Simulation summary

1. MoFe3Au3ZnSn [P4mm]: DFT (r2SCAN) (remark: the magnetic order is undecided) net spin moment 0.9 μ_B/atom
2. ScGa2CrSe6 [P2_1/m]: r2SCAN+rVV10 formation enthalpy -1.1 eV per atom
3. CaF2 [I41/amd]: DFT (r2SCAN) K_0 58 GPa [measured: CaF2 (phase not stated): bulk modulus 89.5 GPa (single crystal, 77.4 K, from single-crystal elastic constants)]
4. LaAl3Te6 [P-1]: r2SCAN+rVV10 crystal density 4.94 g/cm3, energy relative to competing phases 5 meV/atom, cohesive energy E_c 3.91 eV per atom
5. Mn3Al [P63/mmc], (21-30) surface: DFT (r2SCAN) WF 3.9 eV
6. TbInZrS5 [Pnma]: DFT (r2SCAN) formation enthalpy -1.6 eV per atom
7. Fe2CoSi [P4/nmm]: DFT (r2SCAN) magnetization μ_0M (r2SCAN) 1.51 T
8. AgHg6InSi4O4F24 [P1]: hybrid DFT (HSE06) calculated band gap with SOC 1.81 eV